Calculated properties

Within LDA, the neutral B self-interstitial in AlB2-type ZrB2 (P6/mmm, no. 191) (24-atom cell) is found to have a density of states within about 0.4 eV of the Fermi level of 0.152 states/eV per atom.
Within PBE, Hg1 Pb2 S4 Sn1 (P2/m, no. 10) is found to have a density of states within about 0.4 eV of the Fermi level of 0.152 states/eV per atom and a highest zone-centre vibration of the computed cell of 228.6 cm⁻¹.
In on the Si site in a sheet of Si1 Te2 (14.3% In) was studied in LDA, where its density of states within about 0.4 eV of the Fermi level equals 0.489 states/eV per atom.
A neutral Ti-on-Nb antisite in C2 Nb1 Ti1 (R-3m, no. 166) (28-atom cell) was studied in WC, where its density of states within about 0.4 eV of the Fermi level equals 0.304 states/eV per atom.